First-principles data

Task: estimate the HSE result for a (10$\bar{1}$0) slab of Rb$_3$W$_2$Cl$_9$ (No. 194) (top layer half a layer of RbCl, then 2 Cl, from the bulk band edges).
Answer: ionisation energy 5.2 eV

Task: estimate the HSE result for the (102) surface of SrMnAsF (P4/nmm) (ending in MnF over As, from the bulk band edges).
Answer: ionisation energy 4.0 eV

Task: estimate the HSE result for a (0 1 0) slab of YNbO$_2$(SeO$_3$)$_2$ (No. 64) (top layer half a layer of O, then O, from the bulk band edges).
Answer: ionisation energy 7.8 eV

Task: estimate the HSE result for the (001) surface of PN2H (P212121) (ending in H over N and P, from the bulk band edges).
Answer: ionisation energy 7.9 eV

Q: What does HSE give for the (001) surface of La4Cu6MnS10 (P-1) (ending in half a plane of S over Cu, from the bulk band edges)?
A: The ionisation energy is 5.7 eV.

Q: What does r²SCAN give for a (1 1 0) slab of Cu$_2$In$_2$Se$_3$S (No. 5) (top layer Se, then In, from the bulk band edges)?
A: The ionisation energy is 5.1 eV.

Experiment gives SnO (P4/nmm) an ionisation energy of 4.65 eV (film, p-type, measured in air, photoelectron spectroscopy in air).
Task: estimate the r2SCAN+rVV10 result for a (0 1 0) slab of SnO (No. 29) (top layer Sn, then O, from the bulk band edges).
Answer: ionisation energy 5.0 eV

Task: estimate the HSE result for the (100) surface of KSb4F13 (I-4) (ending in F over Sb, F, F, F, F and F, from the bulk band edges).
Answer: ionisation energy 8.3 eV

Q: What does HSE give for the (101) surface of Al2GeSe (I-42d) (ending in half a plane of Al over Ge, from the bulk band edges)?
A: The ionisation energy is 5.3 eV.

Task: estimate the HSE result for the (110) surface of Ga3AlP4 (P-43m) (ending in GaAlP2 over Ga2P2, from the bulk band edges).
Answer: ionisation energy 5.8 eV

Task: estimate the r2SCAN+U result for a (0001) slab of ScInW$_2$O$_8$ (No. 164) (top layer half a layer of In, then O, from the bulk band edges).
Answer: ionisation energy 7.3 eV

Task: estimate the r2SCAN+U result for a (10$\bar{1}$4) slab of ilmenite NiTiO$_3$ (No. 148) (top layer O, then 2 O, from the bulk band edges).
Answer: ionisation energy 7.2 eV

Q: What does HSE give for a SrLaGaS₄(011) slab (P2₁/m, #11) (terminated by S over Sr, from the bulk band edges)?
A: The ionisation energy is 5.4 eV.

Q: What does r2SCAN+U give for a (1 0 5) slab of ZnNi$_4$O$_5$ (No. 71) (top layer ZnNi$_4$O$_5$, then ZnNi$_4$O$_5$, from the bulk band edges)?
A: The ionisation energy is 5.1 eV.

Task: estimate the HSE result for a (0 1 0) slab of Ag$_2$GeS$_3$ (No. 9) (top layer Ag, then S, from the bulk band edges).
Answer: ionisation energy 6.1 eV

Q: What does r²SCAN give for a (1 0 1) slab of TaVO$_5$ (No. 62) (top layer half a layer of O, then Ta, from the bulk band edges)?
A: The ionisation energy is 9.2 eV.

Task: estimate the r2SCAN+U result for a (0 1 0) slab of BaNd$_2$NiO$_5$ (No. 71) (top layer 2 O, then BaNd$_2$NiO, from the bulk band edges) (remark: 4f levels left out).
Answer: ionisation energy 5.4 eV

Task: estimate the r2SCAN+rVV10 result for a (1 3 0) slab of NiPSe$_3$ (No. 12) (top layer 2 Se, then Se, from the bulk band edges).
Answer: ionisation energy 5.8 eV

Task: estimate the HSE result for the (001) surface of MgCdZn2O4 (I-42m) (ending in half a plane of Zn over 2 O, from the bulk band edges).
Answer: ionisation energy 6.4 eV

Q: What does r²SCAN give for a (0 1 0) slab of HfTiO$_4$ (No. 13) (top layer 2 O, then Ti, from the bulk band edges)?
A: The ionisation energy is 7.8 eV.

Q: What does r²SCAN give for a (1 1 0) slab of GdY$_{15}$O$_{24}$ (No. 5) (top layer YO$_2$, then Y$_2$O$_2$, YO$_2$ and Y, from the bulk band edges)?
A: The ionisation energy is 5.2 eV.

In the lab, CsI (Pm-3m) shows an ionisation energy of 6.4 eV (photoemission threshold).
Task: estimate the r2SCAN+rVV10 result for a (1 1 0) slab of CsCl-type CsI (top layer CsI, then CsI, from the bulk band edges).
Answer: ionisation energy 5.5 eV

Task: estimate the r²SCAN result for a (0001) slab of K$_2$LiAlH$_6$ (No. 166) (top layer half a layer of Li, then KH$_3$, from the bulk band edges).
Answer: ionisation energy 2.8 eV

Q: What does r²SCAN give for a (0001) slab of Ba$_3$(AsO$_4$)$_2$ (No. 166) (top layer Ba, then 3 O, from the bulk band edges)?
A: The ionisation energy is 4.9 eV.